Computed values

- Ta2O5 with an amorphous structure, reaction Ta-O + HCl → Ta-Cl + H-O of one molecule with one Ta-O bond, before reaction, molecule adjacent to a single bond of length 1.89 Å selected for low TS energy, target Ta bound to 5 O, departing O bound to 2 Ta with a bond angle of 160°: r2SCAN+rVV10 (remark: a learned potential made the glass) Bader charge on Ta at the site of attack 2.93 e, net Bader charge on the departing O -1.16 e, Bader charge of the chlorine from the molecule -0.39 e, Bader charge q(H) of the transferred atom 0.38 e